According to DFT-r2SCAN, Au (space group Im-3m) (remark: doubtful) has a DOS near EF (about ±0.2 eV) of 0.274 states/eV per atom.

According to LAK, PtAgCu2 (space group C2/m, No. 12) has a DOS near EF (about ±0.2 eV) of 0.325 states/eV per atom and an average electron speed at the Fermi level of 7.912 10⁵ m/s.

At the DFT-r2SCAN level, lanthanum monosilicide (space group Cmcm, No. 63) shows a DOS near EF (about ±0.2 eV) of 0.822 states/eV per atom and an average electron speed at the Fermi level of 3.306 10⁵ m/s.

At the DFT-r2SCAN level, palladium (space group Fm-3m, No. 225) shows a DOS near EF (about ±0.2 eV) of 2.147 states/eV per atom and an average electron speed at the Fermi level of 2.789 10⁵ m/s.

At the DFT (LDA) level, rocksalt vanadium monohydride shows a DOS near EF (about ±0.2 eV) of 0.784 states/eV per atom and an average electron speed at the Fermi level of 3.138 10⁵ m/s.

According to DFT-PBEsol, FeCo2Ni (space group P4/mmm, No. 123) has a DOS near EF (about ±0.2 eV) of 0.923 states/eV per atom, an average electron speed at the Fermi level of 3.147 10⁵ m/s, a spin polarization near EF of -66.21 % and a maximum local spin moment of 2.693 μB.

According to DFT-r2SCAN, RuPtNi2Ge4 (space group Pm, No. 6) (+2.4% biaxial strain parallel to (001)) has a DOS near EF (about ±0.2 eV) of 0.286 states/eV per atom.

According to DFT-PBE, HFeSe2 (space group Pnnm, No. 58) (remark: doubtful) has a DOS near EF (about ±0.2 eV) of 0.427 states/eV per atom and a spin polarization near EF of -1.76 %.

At the LAK level, Sr2FeBiO6 (space group P4/mmm, No. 123) shows a DOS near EF (about ±0.2 eV) of 0.082 states/eV per atom, a spin polarization near EF of 45.18 % and a maximum local spin moment of 3.995 μB.

According to DFT-PBE, ZrTi2 (space group P6/mmm, No. 191) (+1% biaxial strain parallel to (0001)) has a DOS near EF (about ±0.2 eV) of 1.084 states/eV per atom and an average electron speed at the Fermi level of 2.381 10⁵ m/s.

At the PW91 level, Cd3In (space group Immm, No. 71) (under uniaxial strain of -0.8% in the [100] direction) shows a DOS near EF (about ±0.2 eV) of 0.318 states/eV per atom and an average electron speed at the Fermi level of 12.44 10⁵ m/s.

At the LDA (VWN) level, ZnSe2 (space group P63/mmc) (remark: doubtful) shows a DOS near EF (about ±0.2 eV) of 0.678 states/eV per atom.

At the DFT-r2SCAN level, HfW2CN2 (space group P3m1, No. 156) (9 GPa) shows a DOS near EF (about ±0.2 eV) of 0.397 states/eV per atom.

According to PW91, AuCu2AsSe4 (space group P-42m) (on the lattice of AuCu2AsS4) has a DOS near EF (about ±0.2 eV) of 0.396 states/eV per atom.

At the DFT-PBE level, Ag2CdTl (space group Pmm2, No. 25) (-3% strain along the [100] axis, no transverse cell relaxation) shows a DOS near EF (about ±0.2 eV) of 0.314 states/eV per atom and a uniaxial stress (+ tensile, − compressive) of -2.587 GPa.

At the RPBE level, Co2CTe (space group Pmn21) shows a DOS near EF (about ±0.2 eV) of 0.658 states/eV per atom.

According to DFT (LDA), hcp ruthenium (space group P63/mmc, No. 194) (+0.5% biaxial strain parallel to (0001)) has a DOS near EF (about ±0.2 eV) of 0.767 states/eV per atom and an average electron speed at the Fermi level of 6.988 10⁵ m/s.

According to DFT-r2SCAN, Sr2BiTaO6 (space group P4/mmm, No. 123) (remark: doubtful) has a DOS near EF (about ±0.2 eV) of 0.097 states/eV per atom.

According to AM05, W2GeSi3 (space group Cm) (-2.4% biaxial strain in the (001) plane) has a DOS near EF (about ±0.2 eV) of 0.119 states/eV per atom.

According to vdW-DF-cx, KLaPt2Sb2 (space group Pmm2, No. 25) (-0.5% biaxial strain parallel to (001)) has a DOS near EF (about ±0.2 eV) of 0.558 states/eV per atom.

At the optB86b-vdW level, α-Sr2VO4 (space group I4/mmm) (-1.5% biaxial strain in the (110) plane) shows a DOS near EF (about ±0.2 eV) of 0.334 states/eV per atom, a spin polarization near EF of 82.53 % and a maximum local spin moment of 0.746 μB.

At the DFT-PBE level, La2Au2GeIn (space group P3m1, No. 156) (+3% strain along the [1-100] axis, no transverse cell relaxation) shows a DOS near EF (about ±0.2 eV) of 0.678 states/eV per atom, a total energy per atom referenced to zero strain of 7.310 meV/atom and a uniaxial stress (+ tensile, − compressive) of 2.972 GPa.

At the DFT-PBEsol level, HfTiS4 (space group I-4m2) (at 5 GPa) (remark: doubtful) shows a DOS near EF (about ±0.2 eV) of 0.146 states/eV per atom.

According to DFT (LDA), Ga2Al2N3Sb (space group Pm) (on the lattice of Ga2Al2N3As) has a DOS near EF (about ±0.2 eV) of 0.117 states/eV per atom.

According to LAK, ZrNb2MoN4 (space group Cm, No. 8) (biaxially strained by +3% in the (100) plane, cell otherwise fixed) has a DOS near EF (about ±0.2 eV) of 0.227 states/eV per atom.

According to revTPSS, MgMo4Al (space group C2/m, No. 12) (+2.4% biaxial strain parallel to (001)) has a DOS near EF (about ±0.2 eV) of 0.752 states/eV per atom.

According to DFT-PBEsol, NiCuAl4 (space group P4/mmm, No. 123) has a DOS near EF (about ±0.2 eV) of 0.345 states/eV per atom.

According to rSCAN, RuNbO4 (space group Cmmm, No. 65) (at the lattice parameters of VNbO4) has a DOS near EF (about ±0.2 eV) of 0.383 states/eV per atom, a spin polarization near EF of -61.58 % and a maximum local spin moment of 1.008 μB.

According to DFT-PBE, CeLaRu4 (space group F-43m, No. 216) (16 GPa) (remark: doubtful) has a DOS near EF (about ±0.2 eV) of 0.872 states/eV per atom.

At the LAK level, Ti3Nb2C2N3 (space group Imm2, No. 44) (-2.25% biaxial strain parallel to (001)) shows a DOS near EF (about ±0.2 eV) of 0.388 states/eV per atom.

At the DFT-r2SCAN level, InPbTe (space group R-3m) (at 6 GPa) shows a DOS near EF (about ±0.2 eV) of 0.330 states/eV per atom.

According to DFT-PBEsol, AuO2 (space group P42/mnm) has a DOS near EF (about ±0.2 eV) of 0.365 states/eV per atom.